First-principles data

We ran SevenNet-0 (machine-learned potential) on In$_{3}$BAl$_{2}$Sb$_{6}$ [Pmm2] and found that its G$_{VRH}$ is 11.90 GPa, its E$_{VRH}$ is 32.69 GPa, its ν$_{VRH}$ is 0.374, its Vickers hardness H$_{V}$ from an empirical formula is 1.797 GPa, its isotropic aggregate V$_{P}$ is 3.393 km s⁻¹ and its polycrystalline transverse sound velocity is 1.524 km s⁻¹.

When K$_{2}$CdZrO$_{4}$ [I-4] is calculated with DFT-PBEsol, the G$_{VRH}$ is 11.45 GPa, the E$_{VRH}$ is 31.26 GPa, the elastic stiffness constant C$_{11}$ is 90.50 GPa, the elastic stiffness constant C$_{12}$ is 36.99 GPa and the elastic stiffness constant C$_{13}$ is 41.14 GPa.

When Mg4As2O [I4/mmm] is calculated with DFT (LDA), the G$_{VRH}$ is 51.97 GPa, the E$_{VRH}$ is 129.4 GPa, the elastic stiffness constant C$_{11}$ is 166.0 GPa, the elastic stiffness constant C$_{12}$ is 29.05 GPa and the elastic stiffness constant C$_{13}$ is 55.31 GPa.

When Ir$_{2}$MgAl [P4/mmm] is calculated with PET-OMat-S (machine-learned potential), the G$_{VRH}$ is 100.7 GPa, the E$_{VRH}$ is 253.2 GPa, the elastic stiffness constant C$_{11}$ is 314.3 GPa, the elastic stiffness constant C$_{12}$ is 117.6 GPa, the elastic stiffness constant C$_{13}$ is 112.5 GPa and the elastic stiffness constant C$_{33}$ is 259.0 GPa.

When RbAuSeS [Pmc2$_{1}$] is calculated with SevenNet-l3i5 (machine-learned potential), the G$_{VRH}$ is 6.73 GPa, the E$_{VRH}$ is 18.14 GPa, the highest zone-center phonon frequency of the computed cell is 296.5 1/cm, the alloy formation enthalpy from the P4/mbm parent compounds RbAuS$_{2}$ and RbAuSe$_{2}$ is -0.416 meV per atom, the ν$_{VRH}$ is 0.347 and the isotropic aggregate V$_{P}$ is 2.259 km s⁻¹.

When RbZnAs [P6$_{3}$/mmc] is calculated with PET-OMat-S (machine-learned potential), the G$_{VRH}$ is 20.67 GPa, the E$_{VRH}$ is 49.85 GPa, the elastic stiffness constant C$_{11}$ is 84.57 GPa, the elastic stiffness constant C$_{12}$ is 20.29 GPa, the elastic stiffness constant C$_{13}$ is 6.64 GPa and the elastic stiffness constant C$_{33}$ is 39.60 GPa.

When Ti$_{2}$NbZn [Fm-3m] is calculated with PET-OMat-S (machine-learned potential), the G$_{VRH}$ is 34.21 GPa, the E$_{VRH}$ is 93.80 GPa, the elastic stiffness constant C$_{11}$ is 142.5 GPa, the elastic stiffness constant C$_{12}$ is 110.2 GPa, the elastic stiffness constant C$_{44}$ is 56.16 GPa and the ν$_{VRH}$ is 0.371.

When Pb$_{2}$ZnSn$_{3}$Se$_{6}$ [C2/m] is calculated with DFT-PBEsol, the G$_{VRH}$ is 19.23 GPa, the E$_{VRH}$ is 50.24 GPa, the ν$_{VRH}$ is 0.307, the isotropic aggregate V$_{P}$ is 3.150 km s⁻¹, the polycrystalline transverse sound velocity is 1.664 km s⁻¹ and the Debye temperature derived from elastic moduli is 186.7 K.

When Cs2PbBr4 [C2/m] is calculated with PET-OMat-S (machine-learned potential), the G$_{VRH}$ is 5.76 GPa, the E$_{VRH}$ is 14.60 GPa, the ν$_{VRH}$ is 0.268, the isotropic aggregate V$_{P}$ is 2.025 km s⁻¹, the polycrystalline transverse sound velocity is 1.140 km s⁻¹ and the Debye temperature derived from elastic moduli is 108.2 K.

We ran DFT-PBEsol on HfPdGe [Pnma] and found that its G$_{VRH}$ is 85.51 GPa, its E$_{VRH}$ is 220.5 GPa, its highest zone-center phonon frequency of the computed cell is 252.7 1/cm, its ν$_{VRH}$ is 0.289, its isotropic aggregate V$_{P}$ is 4.891 km s⁻¹ and its polycrystalline transverse sound velocity is 2.662 km s⁻¹.

When InGaSb$_{2}$ [I-42d] is calculated with PET-MAD-S 1.6 (machine-learned potential), the G$_{VRH}$ is 24.58 GPa, the E$_{VRH}$ is 62.31 GPa, the elastic stiffness constant C$_{11}$ is 67.18 GPa, the elastic stiffness constant C$_{12}$ is 33.85 GPa, the elastic stiffness constant C$_{13}$ is 33.55 GPa and the elastic stiffness constant C$_{33}$ is 65.32 GPa.

When Y$_{5}$ScSe$_{3}$S$_{3}$ [Cm] is calculated with PET-OMat-S (machine-learned potential), the G$_{VRH}$ is 46.87 GPa, the E$_{VRH}$ is 118.0 GPa, the highest zone-center phonon frequency of the computed cell is 315.8 1/cm, the alloy formation enthalpy from the R3m parent compounds Sc$_{2}$SeS and Y$_{2}$SeS is 14.52 meV per atom, the ν$_{VRH}$ is 0.259 and the isotropic aggregate V$_{P}$ is 5.302 km s⁻¹.